DFT results

CoNi₅ (No. 65); DFT-r2SCAN; volume per atom 10.6 Å³ per atom
CsAgRuCl6 (P312); PET-OMat-S (machine-learned potential); volume per atom 33.8 Å³ per atom